{"formula": "amorphous Si3N4 surface with 4.3 NH2 nm⁻² and 4.3 NH nm⁻²", "case": "reaction [C2H3O2]* + Ru(PhEt)(Et-chd) → [C2H3O2]Ru(PhEt)* + Et-chd (Ru(PhEt)(Et-chd) = (1-ethyl-1,4-cyclohexadiene)(ethylbenzene)ruthenium) at a full inhibitor layer of acetic acid (bound by AcOH + NH2* → C2H3O2* + NH3; 4.3 per nm²), cell footprint 1.16 nm²", "xc": "optB88-vdW//r2SCAN+rVV10", "remark": "not checked against measurements; its edge-sharing tetrahedra may be unusually reactive; one patch of a glass that a learned potential made; the slab has a lower form", "reaction energy (from the separated reactants to the separated products) [eV]": 1.70}
{"formula": "gas-phase reaction HfCpCl3 + HOSiH2OSiH2OH → Hf(OSiH2OSiH2OH)Cl3 + CpH", "case": "second reactant: a molecular model of a pair of neighbouring silanols; surface modeled: silica", "xc": "r2SCAN-D4//ωB97X-D3(BJ)", "remark": "not checked against measurements; the new group bends back onto the metal, which a surface may not allow", "reaction enthalpy at 298 K [kJ/mol]": -39.9}
{"formula": "Mg and Ti co-doped wurtzite AlN (16.7% and 16.7% of cation sites, respectively)", "case": "(0001) epitaxial film, -1% biaxial strain, alloy modeled by one Al32Mg8Ti8N48 SQS", "xc": "r2SCAN+rVV10", "effective coordination number of Al": 3.9, "mean bond length of Al [Å]": 1.886, "effective coordination number of Mg": 3.9, "mean bond length of Mg [Å]": 2.038, "effective coordination number of Ti": 3.9, "mean bond length of Ti [Å]": 1.913}
{"formula": "wurtzite GaN with Ca on 16.7% of the cation sites and Ti on 16.7% of the cation sites", "case": "(0001) film at 0% biaxial strain, one quasi-random Ga32Ca8Ti8N48 cell", "xc": "LDA", "remark": "not checked against measurements", "static permittivity perpendicular to c (at fixed strain)": 12.06, "static permittivity along c (at fixed strain)": 14.23}
{"formula": "gas-phase dissociative ionization e⁻ + TiMe2 → TiMe + CH3⁺ + 2 e⁻", "xc": "PBE0-D3(BJ)//ωB97X-D3(BJ)", "remark": "not checked against measurements", "thermochemical threshold energy at 0 K [eV]": 12.59}
{"formula": "unmodified WO3(001) in the monoclinic phase", "case": "ordered monolayer of the phosphonic acid C6H7O3P (R-PO(OH)2 → RPO3H* + H*, R = phenyl, H* on a surface anion), molecular coverage 3.69 nm⁻², 2 per periodic cell", "xc": "rev-vdW-DF2", "remark": "protons moved, so the layer isn't quite the equation's product", "mean number of bonds to the surface [per molecule]": 1, "mean bond length from the molecule's O to the surface's W [Å]": 2.21}
{"formula": "bare Co(0001)", "case": "surface Co atom (bonded to 9 Co, and to 2 F of the adsorbate; 0.1 Å above the adsorbate-free surface's top heavy atom) beside reacted F2 (split into 2 × F (on Co)), coverage 1.19 per nm²", "xc": "PBEsol ΔSCF on r2SCAN+rVV10 geometries", "remark": "its lab check passed, but had no case like this; its calibration, in a metal, may not carry over; other products may be lower; about the mean of a spin-split line", "core-level Co 2p3/2 binding energy (from the Fermi level, calibrated to one measured line) [eV]": 778.14}
{"formula": "amorphous SiO2 with a surface OH density of 4.1 nm⁻²", "case": "C atom (in a molecule with no bond to the surface; bonded to 3 H and O) of intact adsorbed SiMe3(OMe), adsorbate coverage of 0.69 per nm²", "xc": "PBEsol ΔSCF on r2SCAN+rVV10 geometries", "remark": "its lab check passed, but had no case like this; one small patch, and a learned potential made the glass; the surface is metastable, as it has a lower form", "core-level C 1s binding energy (from the vacuum level of the adsorbate-free surface, calibrated to one measured line) [eV]": 291.62}
{"formula": "isolated neutral Ar–Cs diatomic system", "case": "lowest state found, referenced to the free atoms", "xc": "scalar-relativistic r2SCAN", "remark": "not checked against measurements", "interaction energy (2 Å apart) [eV]": 7.998, "interaction energy (2.2 Å apart) [eV]": 4.279, "interaction energy (2.4 Å apart) [eV]": 2.241, "interaction energy (2.6 Å apart) [eV]": 1.150, "interaction energy (2.8 Å apart) [eV]": 0.580, "interaction energy (3 Å apart) [eV]": 0.291}
{"formula": "isolated neutral As–Os diatomic system", "case": "lowest state found, referenced to the free atoms", "xc": "scalar-relativistic CCSD(T)", "remark": "not checked against measurements; lacks spin-orbit coupling, which matters here", "interaction energy (1 Å apart) [eV]": 194.5, "interaction energy (1.1 Å apart) [eV]": 122.4, "interaction energy (1.2 Å apart) [eV]": 76.55, "interaction energy (1.3 Å apart) [eV]": 47.65, "interaction energy (1.4 Å apart) [eV]": 28.93, "interaction energy (1.5 Å apart) [eV]": 16.30}
{"formula": "Ge", "sg": "No. 227", "case": "slip by 1/6[11-2] on the (111) plane, glide set, electron-doped to 2×10²⁰ e⁻/cm³", "xc": "HSE06 on r2SCAN geometries", "remark": "not checked against measurements; the cell has little or no gap", "unstable stacking fault energy (relaxed only along the normal) [mJ/m²]": 1752, "fault energy after the whole slip (relaxed only along the normal) [mJ/m²]": 68.7}
{"formula": "B-Ta2O5", "sg": "No. 15", "case": "platinum-on-tantalum substitution", "xc": "HSE06", "emission width at 300 K (electron capture at charge 0) [eV]": 0.73}
{"formula": "dissociation of adsorbed Mo(NH2)Br3 into adsorbed Mo(NH)Br3 and H on Mo/N-terminated β-Mo2N(001)", "xc": "optB88-vdW//rev-vdW-DF2", "remark": "this method puts whole depositions too far uphill; the program warned about an electronic state", "reaction energy (each species adsorbed separately) [eV]": 0.06}
{"formula": "gas-phase dissociative ionization e⁻ + WO2Me → W(O)Me + O⁺ + 2 e⁻", "xc": "B2GP-PLYP-D3(BJ)//ωB97X-D3(BJ)", "remark": "not checked against measurements", "thermochemical threshold energy at 0 K [eV]": 21.30}
{"formula": "gaseous WO", "case": "name: tungsten monoxide", "xc": "CCSD(T)//ωB97X-D3(BJ)", "remark": "not checked against measurements; includes a large, rough spin-orbit shift", "anion vertical detachment energy [eV]": 0.99}
{"formula": "In0.25Ga0.75N(000-1) with adsorbed H", "case": "reaction Mg(C5H5)2(g) + H* → MgC5H5* + C5H6(g) (exchange with a surface group; the molecule's C atom bonds to the surface group's H atom, and the rest of the molecule stays on the surface) at a surface N atom, fractional H surface coverage 0.75, slab supercell with 1.11 nm² surface area per side", "xc": "rev-vdW-DF2//r2SCAN+rVV10", "remark": "not checked against measurements; one random arrangement of the alloy", "adsorption energy before reaction (negative if bound) [eV]": -1.01, "reaction energy (from the separated reactants to the separated products) [eV]": 0.04, "reaction energy (from the separated reactants to the adsorbed products, before desorption) [eV]": -0.40, "desorption energy of the gaseous product [eV]": 0.44}
{"formula": "amorphous InGaZnO4 with a low mass density of 4.75 g cm⁻³", "case": "O atom (bonded to 2 Ga and 1 Zn at 1.83 to 1.99 Å) (the lower in coupling of 2 such), sample 1, generated by quenching, no defect introduced", "xc": "HSE06 on r2SCAN geometries", "remark": "such values missed their lab check; a learned potential made the glass", "quadrupole coupling C_Q of ¹⁷O [MHz]": 4.93}
{"formula": "single S adatom on 2% biaxially tensile-strained freestanding monolayer 2H-WS2", "xc": "r2SCAN+rVV10", "remark": "not checked against measurements", "binding energy of the free neutral atom to the sheet (positive if bound) [eV]": 1.89}
{"formula": "clean (110) surface of molybdenum", "case": "trimethylgallium adsorbed on a full inhibitor layer of (dimethylamino)trimethylsilane (bound by SiMe3(NMe2) → SiC5H14N* + ½ H2; 2.0 per nm²), cell footprint 1.54 nm²", "xc": "r2SCAN+rVV10", "remark": "it binds more strongly between the inhibitors", "shortest distance from the molecule's Ga to an inhibitor's H [Å]": 2.35, "height of the precursor's Ga above the undisturbed layer's top heavy atom [Å]": 0.7, "net Bader charge of the adsorbed molecule [e]": -0.02}
{"formula": "an O vacancy with added 2 H near the interface of monoclinic HfO2(001) on amorphous SiO2", "case": "1.5 Å into the monoclinic HfO2 from interface 1", "xc": "r2SCAN", "remark": "one site in one model; not checked against measurements", "passivation reaction energy (negative if exothermic) exchanging atoms with H2 molecules (Fermi level at mid-gap of monoclinic HfO2) [eV]": -1.55}
{"formula": "OH-containing amorphous SiO2 (OH/Si molar ratio 1/6, cell composition Si36O75H6)", "case": "reaction Si-O + HF → Si-F + H-O of one molecule with one Si-O bond, for one 1.64 Å Si–O bond chosen for its low-energy transition state, attacked Si coordinated by 4 O, leaving O by 2 Si, Si–O–Si angle 120°", "xc": "PBE0-D3(BJ) on r2SCAN+rVV10 geometries", "remark": "not checked against measurements; the glass is a bond-switching model; counted from a lower form of the glass", "energy of the molecule beside the bond before it reacts (relative to the free gas and the empty glass) [eV]": -0.42}
{"formula": "anatase TiO2", "sg": "I41/amd", "case": "N on O's site next to Y on Ti's site, charge +1, C1 symmetry, local vibrational mode: the only one, mainly a stretch of O-N", "xc": "r2SCAN", "share of the mode's kinetic energy (on the defect's N)": 0.54, "share of the mode's kinetic energy (on an O 1.35 Å from the defect's N)": 0.45, "angle of the motion from the c axis (for the defect's N) [degrees]": 50}
{"formula": "zinc-blende GaAs", "sg": "No. 216", "case": "palladium-on-gallium substitution, charge state -1", "xc": "r2SCAN", "remark": "rough, as its electronic state depends on the k-points", "displacement of Pd from the lattice site [Å]": 0.04}
{"formula": "In-Ga-Zn oxide (amorphous, 5:1:3 metal atomic ratio)", "case": "O atom (bonded to 2 In and 1 Ga at 1.82 to 2.20 Å), sample 2, generated by quenching, no defect introduced", "xc": "LAK on r2SCAN geometries", "remark": "such values missed their lab check; a learned potential made the glass; the sign means little, as η is near 1", "quadrupole coupling C_Q of ¹⁷O [MHz]": -4.30}